DFT results

| formula | case | theory | remark | +2/+1 CTL referenced to the VBM of amorphous ZrO2 [eV] |
|---|---|---|---|---|
| V_O defect in the interface region of a-ZrO2 on a-Al2O3 | at a depth of 3.1 Å in amorphous ZrO2 from interface 2, 2-fold coordinated by Zr | TASK | one site in one model; a lower structure may be missing; the same calculation in HSE06 missed its lab check | 3.67 |